Calculated properties

When SrNi2(PO4)2·2H2O (C2/m) is calculated with r2SCAN+U, the formation energy is -2.02 eV/atom. When CaMn4O8 (P-1) is calculated with r2SCAN+U, the formation energy is -2.16 eV/atom. When Li3Ca2SbO6 (C2/m) is calculated with r2SCAN0, the formation energy is -2.40 eV/atom. When Co6(P3O10)(P2O7)2 (P21/m) is calculated with r2SCAN+U, the formation energy is -2.12 eV/atom. When FeTa2O6 (ferrous tantalate) (P42/mnm) is calculated with r2SCAN, the formation energy is -2.74 eV/atom. We ran HSE06 on AgZnInSe3 (I-42d) and found that its formation energy is -0.64 eV/atom. Experiment gives SnSe (Pnma) a formation enthalpy of -88.7 kJ/mol, or -0.46 eV/atom (298.15 K). We ran r2SCAN+rVV10 on SnSe (tin(II) selenide) (R3m) and found that its formation energy is -0.44 eV/atom. When manganese aluminium boride MAB phase is calculated with PBEsol, the formation energy is -0.51 eV/atom. When ordered CuGaTe0.5Se1.5 (C2) is calculated with r2SCAN, the formation energy is -0.50 eV/atom. We ran r2SCAN on RhIrB (Pnma) and found that its formation energy is -0.28 eV/atom. When Pd8In2As (P4/mmm) is calculated with r2SCAN, the formation energy is -0.51 eV/atom. We ran r2SCAN on Fe3CoGa (R-3m) and found that its formation energy is -0.14 eV/atom.